First-principles data

| crystal | symmetry | case | method | remark | result |
|---|---|---|---|---|---|
| crystalline YF$_{3}$ | Pnma | etch reaction YF3(s) + 2 H2(g) → YH2F(g) + 2 HF(g) | ωB97M-V//r2SCAN+rVV10 | only r2SCAN+rVV10 has a lab check's verdict | energy of the overall reaction per atom removed 9.48 eV |
| gas-phase protolysis Ru(C2H5)Cp(CO)2 + HCOOH → Ru(C2H5)(HCOO)(CO)2 + CpH | - | - | r2SCAN-D4//ωB97X-D3(BJ) (ωB97X-V for some structures) | the same calculation in ωB97M-V missed its lab check on activation energies | activation enthalpy at 298 K relative to the separated reactants on the singlet surface 94.9 kJ mol⁻¹ |
| AlSb | - | $\mathrm{B_{Al}}$ defect, growth conditions chosen to minimise the dopant's formation energy, chemical potentials of 0 eV (B) and -0.48 eV (Al) referenced to the elements | r2SCAN+rVV10 with HSE06 band edges | not converged with the cell's size; not checked against measurements | charge-state -1 formation energy (E$_{F}$ at the VB maximum) 3.44 eV |
| clean amorphous InGaZnO$_{4}$ | - | surface Zn atom (bonded to 3 O, and to O of the adsorbate; 1.6 Å below the adsorbate-free surface's top heavy atom) beside reacted acetic acid (split into C2H3O2 (on In and Zn) and H (on O)), at a coverage of 0.86/nm² | r2SCAN on r2SCAN+rVV10 geometries | one small patch, and a learned potential made the glass; other products may be lower | ground-state q$_{Bader}$(Zn) 1.33 e; Bader charge on Zn in the core-hole state, including the charge of the hole 1.91 e |
| substrate-free 1L-GaSe with one adsorbed Cl atom | - | - | hybrid DFT (HSE06) | such sites, shapes and spins missed their lab check | total spin moment, charge state +1 0.0 μ_B; shortest Cl–Ga bond length, charge state +1 2.15 Å; Cl Bader charge, charge state +1 -0.58 e; total spin moment, charge state 0 1 μ_B; shortest Cl–Ga bond length, charge state 0 2.18 Å; Cl atom height h relative to the outer atomic plane of the sheet at charge 0 2.75 Å |
| hydroxylated monoclinic ZrO$_{2}$($\bar{1}$11) with 4.5×10¹⁴ cm⁻² bridging OH groups | - | reaction O-H* + (O)2Zr(C5H5)(NMe2)* → (O)3Zr(C5H5)* + HNMe2 (later ligand exchange; following O-H* + ZrCp(NMe2)3 → O-Zr(C5H5)(NMe2)2* + HNMe2 and then O-H* + O-Zr(C5H5)(NMe2)2* → (O)2Zr(C5H5)(NMe2)* + HNMe2; the grafted Zr is bonded to three O of the surface), surface cell area 1.33 nm² | transition-state theory on r2SCAN+rVV10 | this method missed its lab check on barriers; the products lie above the transition state | decadic logarithm of the kinetic constant for passing over the barrier, k in s⁻¹, at 100 °C -0.6; decadic logarithm of the kinetic constant for passing over the barrier, k in s⁻¹, at 200 °C 2.2; decadic logarithm of the kinetic constant for passing over the barrier, k in s⁻¹, at 300 °C 4.1; decadic logarithm of the kinetic constant for passing over the barrier, k in s⁻¹, at 400 °C 5.4 |
| Al segregated to the coincidence interface between Cu(001) and TiN(001) | - | substitutional solute on the Cu sublattice at 0.8 Å from the interfacial plane, 0.83 nm² per solute, 13:9 supercell matching, rotation 33.7°, in-plane strain in TiN of 1.5% and 1.5% | DFT (r2SCAN) | not checked against measurements; an idealized interface, with no sites tried inside the TiN | energy of the segregated solute minus that of the solute on a substitutional site in bulk Cu -0.15 eV |
| Al$_{3}$Zr | I4/mmm | $\mathrm{Zr_{Al}}$ defect, 4e sublattice of Al, Strukturbericht D0_23 | PBEsol + dilute-defect thermodynamics | not checked against measurements | low-temperature effective formation energy at exact stoichiometry 1.58 eV |
| the gas-phase reaction SiBr2I2 → SiBr2I + I | - | - | CCSD(T)//PBE0-D3(BJ) | - | ΔH$_{rxn}$ at 298 K 281.3 kJ mol⁻¹ |
| wurtzite-structure AlN with 41.7% of its cation sites occupied by Gd | - | fully relaxed Al$_{28}$Gd$_{20}$N$_{48}$ supercell, one special quasi-random structure | r2SCAN+rVV10 | this method missed its lab check | electronic dielectric constant in the basal plane 5.68; electronic contribution-only relative permittivity ε$_{∞}$,33, 3 ∥ c 5.70 |
| 2H-WSe$_{2}$ | P6$_{3}$/mmc | $\mathrm{Hf_{W}}$ defect | hybrid DFT (HSE06) | - | lowest thermodynamically stable charge state -2 e |
| amorphous fluorinated silicon oxide (SiOF) with 7 at.% fluorine (simulation cell Si$_{36}$F$_{8}$O$_{68}$) | - | reaction Si-F + NH3 → Si-NH2 + HF of one molecule with one Si-F bond, one bond (1.58 Å) selected as representative, nearest neighbors of the attacked Si: F 1.58 Å, O 1.61 Å, O 1.61 Å, O 1.61 Å, leaving F bonded to 1 Si | r2SCAN+rVV10 | barely checked against measurements; the glass is a bond-switching model; probably about 0.2 eV too low, to judge by coupled cluster on molecules | relative TS energy ΔE$_{TS}$ (w.r.t. the gas-phase reactant and guest-free glass) 0.78 eV; E$_{a}$ (from the molecule's lowest state next to the bond) 1.33 eV |